Task: estimate the r2SCAN result for rhombohedral MgSnCl6 (R-3).
Answer: Debye temperature derived from elastic moduli 295.6 K

Task: estimate the PET-OMat-S (machine-learned potential) result for Mg2ZnS3 (Cc) (on the lattice of Mg2ZnSe3) (remark: without LO-TO splitting).
Answer: highest optical phonon frequency at Γ 266 1/cm

Task: estimate the MS1 result for cubic ScAu5 (F-43m).
Answer: volume per atom 18.2 Å^3/atom

Task: estimate the MACE-MPA-0 (machine-learned potential) result for cubic Zn2PbO4 (Fd-3m).
Answer: volume per atom 12.7 Å^3/atom

Q: What does LDA give for tetragonal SrAu5Zn (I-4m2)?
A: The ΔE_f is -0.44 eV/atom.

Q: What does r2SCAN give for orthorhombic InB4N5 (Imm2)?
A: The directional harmonic mean hole mass ⟨1/m_h*⟩⁻¹ is 1.029 m0.

Task: estimate the HSE06 result for tetragonal Lu3ScS4F4 (I4mm).
Answer: volume per atom 15.0 Å^3/atom

Task: estimate the rMS-RPBEl result for NdCu2Ge2 (I4/mmm).
Answer: theoretical band gap 0.00 eV

Q: What does LDA give for monoclinic Rb2InLuS4 (P2/m) (using the Rb2InScS4 cell parameters)?
A: The theoretical band gap is 1.30 eV.

Q: What does MACE-MPA-0 (machine-learned potential) give for tetragonal palladium silicide (P4/nmm) (remark: without LO-TO splitting)?
A: The highest optical phonon frequency at Γ is 431 1/cm.

Q: What does PBEsol give for rhombohedral ScZn3InO6 (R3m)?
A: The frequency of the lowest Γ-point optical mode (negative values denote imaginary frequencies) is 59.15 1/cm.

Task: estimate the r2SCAN result for monoclinic Hg2MgZn3S6 (Cm).
Answer: volume per atom 22.1 Å^3/atom